First-principles data

CrMo₂Ta [P4mm] / DFT-r2SCAN / nearest neighbours (Mo–Cr): 2.66 Å / nearest neighbours (Ta–Cr): 2.69 Å / nearest neighbours (Mo–Mo): 2.70 Å
IrMo₄Nb₅ [P4/mmm] / DFT-r2SCAN / nearest neighbours (Nb–Mo): 2.75 Å / nearest neighbours (Nb–Ir): 2.79 Å
ZnAt₂O₆ [P2₁] / DFT-r2SCAN / nearest neighbours (At–O): 1.96 Å / nearest neighbours (Zn–O): 2.02 Å
CaTaIr2Al [I-4m2] / DFT-r2SCAN / nearest neighbours (Ir–Al): 2.56 Å / nearest neighbours (Ta–Ir): 2.56 Å / nearest neighbours (Ca–Ir): 3.21 Å